(111) face of bare iridium, ordered monolayer of the phosphonic acid C12H27O3P (R-PO(OH)2 → RPO3* + H2, R = dodecyl), 2-molecule cell, 4.49 molecules/nm²
functional: r²SCAN+rVV10 on rev-vdW-DF2 geometries
remark: not checked against measurements; a thicker slab probably binds a little more strongly
grafting energy per molecule from the vapour onto the ungrafted surface (favourable when negative): -2.12 eV

gaseous Bi(NMe2)2, name: bis(dimethylamido)bismuth
functional: G0W0@ωB97X-D3(BJ)//ωB97X-D3(BJ)
remark: not checked against measurements
negative of the energy of occupied level 1 relative to vacuum, counted from the highest, degenerate levels grouped: 6.7 eV
negative of the energy of occupied level 2 relative to vacuum, counted from the highest, degenerate levels grouped: 7.6 eV
negative of the energy of occupied level 3 relative to vacuum, counted from the highest, degenerate levels grouped: 7.9 eV
negative of the energy of occupied level 4 relative to vacuum, counted from the highest, degenerate levels grouped: 8.5 eV
negative of the energy of occupied level 5 relative to vacuum, counted from the highest, degenerate levels grouped: 9.0 eV
negative of the energy of occupied level 6 relative to vacuum, counted from the highest, degenerate levels grouped: 10.3 eV

H diffusion along the Σ3 (112)[1-10] symmetric tilt grain boundary in bcc Mo
functional: GGA-PBEsol
remark: the same calculation in r2SCAN missed its lab check
diffusion activation energy along [1-10], including any defect formation: 0.48 eV
diffusion activation energy along [11-1], including any defect formation: 0.54 eV
activation energy in the easiest direction minus the bulk value: 0.32 eV
activation energy in the easiest direction minus the bulk value, plus the segregation energy: -0.26 eV

otherwise uncovered (110) surface of AlAs, reaction Ga(C2H5)2* → GaC2H5* + H* + C2H4(g) (β-hydride elimination; the group's β H atom goes to a surface Al atom that is three or more bonds from its site) at two bonded surface atoms (Al-H and As-Ga(C2H5)2), 1.36 nm² slab cell
functional: r²SCAN+rVV10
Bader net atomic charge on the reacting Al atom, transition state: 2.03 e
Bader net atomic charge on the reacting Ga atom, transition state: 1.09 e
Bader net atomic charge on the reacting H atom, transition state: -0.48 e

gaseous AlMe2(CF3), name: dimethyl(trifluoromethyl)aluminium
functional: G0W0@ωB97X-D3(BJ)//ωB97X-D3(BJ)
remark: not checked against measurements
negative of the energy of occupied level 2 relative to vacuum, counted from the highest, degenerate levels grouped: 11.1 eV
negative of the energy of occupied level 3 relative to vacuum, counted from the highest, degenerate levels grouped: 13.7 eV
negative of the energy of occupied level 4 relative to vacuum, counted from the highest, degenerate levels grouped: 14.4 eV
negative of the energy of occupied level 5 relative to vacuum, counted from the highest, degenerate levels grouped: 14.4 eV
negative of the energy of occupied level 6 relative to vacuum, counted from the highest, degenerate levels grouped: 14.4 eV
negative of the energy of occupied level 7 relative to vacuum, counted from the highest, degenerate levels grouped: 14.5 eV

reaction Al(EtCp)* → Al* + (EtCp)* on Al/Ru-terminated RuAl(110)
functional: harmonic transition-state theory on r²SCAN+rVV10//rev-vdW-DF2
remark: the same calculation in rev-vdW-DF2 missed its lab check on barriers; the barrier may be too low, as DFT didn't follow the whole path; DFT didn't follow the whole path; the slab's lower magnetic state isn't used
log10 k_f(200 °C) in s⁻¹: 5.5
log10 k_f(300 °C) in s⁻¹: 6.7
log10 k_f(400 °C) in s⁻¹: 7.6
log10 of the site-normalized backward rate constant in s⁻¹ at unit coverages, 300 °C: 4.8
reactive sticking coefficient at 300 °C (log10): 0.0

amorphous indium-zinc oxide (1:1 In:Zn), Zn atom (bonded to 4 O; 2.45 Å from the defect) at interstitial H (charge +1; as a hydroxyl; nearest metals Zn at 2.5 Å, Zn at 2.5 Å, Zn at 2.5 Å, In at 2.7 Å and In at 2.8 Å)
functional: r²SCAN
remark: not checked against measurements; a learned potential made the glass; includes a lasting rearrangement of the glass; without the cell's charged background, about 0.2 eV higher per unit of positive charge; with the core hole its sign may differ
ΔE_B(Zn 1s, initial state) with respect to the pristine-film Zn average: 0.40 eV
initial-state Zn 1s core-level binding energy shift relative to the same atom in the defect-free structure: 0.15 eV

the aqueous conversion of [Mn(C2H3N3)2(H2O)4]²⁺ (octahedral, sextet, ligand bound by 2 ring N, protonated at ring N ×2) to [Mn(C2H3N3)2(H2O)3]²⁺ (trigonal bipyramidal, sextet, ligand bound by 2 ring N, protonated at ring N ×2), balanced by liquid water; ligand, in any protonation state: 1,2,4-triazole
functional: ωB97M-V/SMD//B3LYP-D4 with no outer waters
remark: not checked against measurements
standard Gibbs energy change at 25 °C: 19.8 kJ/mol

the reaction HCl* → Cl* + H* on Si-terminated NbSi2(10-12) precovered with 13.7 F per nm², 1.53 nm² cell
functional: harmonic transition-state theory on r²SCAN+rVV10//rev-vdW-DF2
remark: the same calculation in rev-vdW-DF2 missed its lab check on clean surfaces' barriers; the surface itself rearranges; the layer rearranges into a higher form than its reference, and a lower one may exist; may include a further rebuilding of the surface
log10 k_f(200 °C) in s⁻¹: 7.6
log10 k_f(300 °C) in s⁻¹: 8.1
log10 k_f(400 °C) in s⁻¹: 8.5
log10 of the site-normalized backward rate constant in s⁻¹ at unit coverages, 300 °C: -0.4

zinc-blende SiGe [F-43m, no. 216], Sb_Si-V_Si, alloy with ordered site occupancy, spin-only moment 1 μ_B at charge state 0, 2 μ_B at charge state -1
functional: DD-r²SCAN
remark: the same atoms are lower as another defect; the spin is unsure; such barriers missed their lab check, and real ones can be far lower
electron capture barrier from Marcus theory (initial charge state 0): 0.78 eV
non-radiative hole-capture barrier by Marcus theory, starting from charge state -1: 0.32 eV

TS1 of Si(OSiH3)2(OH)-OH + H2O (Si–O scission, H3PO4-assisted, aqueous, SiO2 cluster model), 3 further explicit waters, etchant at 1 mol/L, associative path; at this point: Si-O forms
functional: B3LYP-D4/C-PCM
r(Si–O_leaving): 1.642 Å
modulus of the imaginary frequency ω_i: 72 cm⁻¹
bond-forming Si–O distance: 2.245 Å
∠(forming bond, bond to LG): 82 degrees

tetragonal STO [I4/mcm, no. 140], Ir_Ti center, charge +2, spin 3/2, about C1 symmetry, nucleus: O with 1 Ir at 1.92 Å, 1 Ti at 2.06 Å and 2 Sr at 2.69 to 2.72 Å, 1.92 Å from the atom with the most spin
functional: PBEsol on HSE06 geometries
remark: some of the distortion may be the host's own
a_iso(¹⁷O): -1.31 MHz
anisotropic part b of the ¹⁷O hyperfine interaction (A∥ = a_iso + 2b): 4.67 MHz
oxygen-17 quadrupole coupling constant (QCC): -4.61 MHz
integrated spin magnetization in the atom's Voronoi volume: 0.189 electrons

polar orthorhombic (Pca21) HfO2 with Si on 3.12% of the cation sites and Ce on 3.12% of the cation sites, stress-free, one quasi-random Hf30SiCeO64 cell
functional: r²SCAN
remark: not checked against measurements
lattice constant a: 5.271 Å
b-axis lattice parameter: 5.027 Å
c-axis lattice constant: 5.062 Å

sodium chloride [Fm-3m, no. 225], [110] tensile deformation with full transverse and shear relaxation
functional: r²SCAN
true stress at 15% tensile strain: 4.36 GPa
true stress at 17.5% tensile strain: 4.79 GPa
true stress at 18.1% tensile strain: 4.88 GPa
true stress at 18.8% tensile strain: 4.97 GPa
true stress at 20% tensile strain: 5.12 GPa

gas-phase abstraction from ReCl5 by CH3 to form ReCl4 and CH3Cl
functional: PW6B95-D3(BJ)//ωB97X-D3(BJ)
remark: the same calculation in ωB97M-V missed its lab check on activation energies; strong spin-orbit coupling is left out
Δ‡H at 298 K (quartet path, vs. separated reactants): -3.2 kJ/mol

OH-terminated m-HfO2(-111) (terminal OH: 2.3 nm⁻², bridging OH: 2.3 nm⁻²), surface O atom (bonded to H and Hf, and to S of the adsorbate; accepting an H bond from O; 0.1 Å above the adsorbate-free surface's top heavy atom) beside intact adsorbed SF4, adsorption density 0.76 nm⁻²
functional: r²SCAN+rVV10
remark: partly dissociated, with a bond stretched by over 18%; at best metastable, as a reacted form is lower
d_O-H: 0.97 Å
d_O-Hf: 2.18 Å
length of the O-S bond to the adsorbed species: 2.04 Å
accepted H-bond length (H···acceptor, O donor): 2.07 Å